formula	space group	system	theory	remark	result
Janus SnSSe	P3m1	sheet, 5 layers	PBE+D3(BJ)	-	average nearest-neighbour interatomic distance 2.639 Å; thickness t measured between outermost atomic centres 26.77 Å; mean layer spacing 5.925 Å
La2YLuO6	Pm	N substituting for O (next to 2 La, 2 Lu and 1 Y), 1 in 24	r2SCAN+rVV10	-	net spin magnetic moment per cell 1 Bohr magnetons; maximum site-projected spin moment 0.735 Bohr magnetons
PtSTe	P3m1	(11-20) facet, thickness t = 5.8 Å	r2SCAN meta-GGA	doubtful: it includes the strain energy of another functional's geometry	surface energy per unit area 0.85 J/m^2
NbTi$_3$O$_8$	Pmm2	neutral point defect V$_{O}$ (site 5 of 6), 24 atoms per supercell	r2SCAN meta-GGA	-	DOS within ~0.4 eV of E$_F$ 0.424 states/eV per atom
Ba$_2$GeSi	Amm2	(010) facet, thickness t = 5.0 Å	MACE-MPA-0 (machine-learned potential)	-	surface energy per unit area 0.51 J/m^2
SnO$_2$	-	point defect In$_{Sn}$ in a sheet, 25% In doping	WC	-	net spin magnetic moment per cell 1 Bohr magnetons; maximum site-projected spin moment 0.129 Bohr magnetons
tetragonal perovskite SrHfO$_3$	-	(100) facet, thickness t = 8.6 Å	vdW-DF-C09	-	E$_{vac}$ − E$_{CBM}$ 2.07 eV
TiSnSe$_4$	C2/m	-	PET-OMat-S (machine-learned potential)	doubtful: it includes the strain energy of another functional's geometry	ΔE$_f$ -0.65 eV/atom
Ga$_3$AsSb$_2$	P3m1	neutral point defect Cu$_{i}$, 24 atoms per supercell	DFT (PBE)	-	maximum change in position of a host atom 0.203 Å
TiMo$_3$C$_2$N$_2$	P-3m1	(11-20) facet, thickness t = 4.3 Å	DFT-LDA	-	DOS within ~0.2 eV of E$_F$ 0.654 states/eV per atom
HfZrSi$_2$O$_8$	I-4m2	neutral point defect V$_{Si}$ (site 2 of 2), 36-atom simulation cell, with respect to the elemental phases	MACE-MPA-0 (machine-learned potential)	-	energy of formation 14.38 eV
Ta$_5$Ge$_3$	Fmmm	point defect Ga$_{Ge}$ (9-fold site), 1 of 12 replaced	DFT (PBE)	-	DOS within ~0.4 eV of E$_F$ 0.349 states/eV per atom